Calculated properties

| formula | method | remark | Si_Mo–V_Mo pair migration barrier along [331̄] [eV] | silicon interstitial or interstitialcy migration barrier in the [331̄] direction [eV] |
|---|---|---|---|---|
| Si diffusion along the Σ19 (116)[1-10] symmetric tilt grain boundary in bcc Mo | RPBE | the same calculation in r2SCAN missed its lab check; may depend on the cell's width | 2.93 | 3.32 |